Q: What does r2SCAN+rVV10 give for Bi₃Br₂NO₂ [#44]?
A: The formation enthalpy is -0.62 eV per atom.

Q: What does r2SCAN+rVV10 give for BrLi₄N [#166]?
A: The volume per atom is 13.4 Å³/atom.

Task: estimate the r2SCAN result for magnesium scandium sulfide (MgScS₂) [#166].
Answer: compression modulus 90 GPa

Q: What does r2SCAN give for rubidium iridium oxide (Rb₂IrO₃) [#11]?
A: The formation enthalpy is -1.23 eV per atom.

Task: estimate the r2SCAN result for double perovskite Ba₂O₆SbY.
Answer: volume per atom 15.0 Å³/atom

Task: estimate the r2SCAN result for MnFe₂Co intermetallic [#123].
Answer: volume per atom 11.9 Å³/atom

Q: What does optB86b-vdW give for TlBiF4 [Pmc21]?
A: The magnetization M is 0.00 μ_B/atom.

Q: What does PBE give for cesium copper zirconium selenide (CsCuZrSe₃) [#63]?
A: The density is 5.27 g/cm^3, the signed distance to the hull of all other phases (positive above) is -61 meV per atom and the E_coh is 4.20 eV per atom.

Task: estimate the r2SCAN result for cesium cobalt manganese sulfide (Cs₂CoMn₂S₄) [#122].
Answer: volume per atom 26.1 Å³/atom

Q: What does r2SCAN+rVV10 give for Tl2ZnSnTe4 [I-42m]?
A: The magnetization M is 0.00 μ_B/atom.

Task: estimate the HSE06 result for BeCu₂S₄Si [#121].
Answer: formation enthalpy -0.72 eV per atom

Task: estimate the r2SCAN result for sodium manganese scandium oxide (NaMn₂ScO₆) [#11].
Answer: volume per atom 9.4 Å³/atom

Q: What does the learned potential PET-OMATPES, at its own relaxed structure and not DFT's give for magnesium vanadium oxide (Mg₃V₄O₁₁) [#2]?
A: The volume V after geometry optimisation with a machine-learned force field is 13.06 Å³/atom, the E_f (MLIP energies, MLIP-relaxed geometries) is -2.633 eV per atom and the energy relative to competing phases from a machine-learning potential at its own optimized geometries is 115 meV per atom.

Task: estimate the HSE06 result for MgSn2F6 [P21/c].
Answer: calculated min. direct gap 5.34 eV

Task: estimate the r2SCAN result for LuIr₃ intermetallic [#221].
Answer: modulus of rigidity 111 GPa and modulus of elasticity in tension 289 GPa

Task: estimate the PBEsol result for PdCuSn [I4/mmm].
Answer: density 9.79 g/cm^3 and Fermi-level density of states 0.34 per eV per atom

Q: What does r2SCAN give for barium technetium phosphide (BaTcP) [#129]?
A: The formation enthalpy is -0.82 eV per atom.

Q: What does r2SCAN+U give for Mn2Fe3F15 [C2]?
A: The formation enthalpy is -2.69 eV per atom.

Task: estimate the r2SCAN+rVV10 result for osmium zirconium silicide (Os₂ZrSi) [#225].
Answer: magnetization M 0.00 μ_B/atom

Q: What does r2SCAN give for manganese bismuth antimonide (Mn₂BiSb) [#194]?
A: The formation enthalpy is -0.10 eV per atom.

Q: What does r2SCAN+U give for CoF₃LiO₃S [#2]?
A: The calculated min. direct gap is 3.90 eV.

Q: What does HSE06 give for V2MoO8 [Cm]?
A: The calculated min. direct gap is 2.74 eV.

Task: estimate the PBE result for titanium aluminum silicide (Ti₂AlSi) [#139].
Answer: density 4.13 g/cm^3, signed distance to the hull of all other phases (positive above) 153 meV per atom, E_coh 5.13 eV per atom and Fermi-level density of states 0.70 per eV per atom

Task: estimate the r2SCAN+rVV10 result for VI₂ (vanadium diiodide) [#62].
Answer: density 5.36 g/cm^3, signed distance to the hull of all other phases (positive above) 38 meV per atom and E_coh 3.43 eV per atom
In the lab, VI2 (P-3m1) shows a density of 5 g/cm³ (273 K) and a cohesive energy of 3.4 eV per atom (heats of formation).